Q: What does PBEsol give for a single Ir adatom at an Ni-substituted B-type step of Ir(111), with every second edge atom replaced by Ni (remark: the same calculation in r2SCAN+rVV10 missed its lab check on barriers; the adatom is metastable, as it's lower once it enters or rearranges the surface; the added element's arrangement is assumed)?
A: The activation energy for adatom hopping on the upper terrace is 0.412 eV, the ledge diffusion barrier, hopping at the foot of the step is 0.913 eV, the hopping barrier for interlayer transport down the step, measured from the upper-edge site is 0.985 eV, the E_ES (hopping), descent saddle relative to terrace saddle is 0.280 eV, the push-out barrier for step descent, from the upper edge is 0.416 eV and the Ehrlich–Schwoebel barrier for exchange (step-descent saddle energy minus terrace saddle energy) is -0.289 eV.

Q: What does RPBE give for a single Cu adatom at a B step (with a triangular microfacet), with Sb in every second site of its edge, of Cu(111) (remark: the same calculation in r2SCAN+rVV10 missed its lab check on barriers; the adatom is metastable, as it's lower once it enters or rearranges the surface; it may sink or react before it hops; the added element's arrangement is assumed)?
A: The activation energy for adatom hopping on the upper terrace is 0.084 eV, the ledge diffusion barrier, hopping at the foot of the step is 0.261 eV, the hopping barrier for interlayer transport down the step, measured from the upper-edge site is 1.096 eV, the E_ES (hopping), descent saddle relative to terrace saddle is 1.012 eV, the push-out barrier for step descent, from the upper edge is 0.285 eV and the Ehrlich–Schwoebel barrier for exchange (step-descent saddle energy minus terrace saddle energy) is 0.201 eV.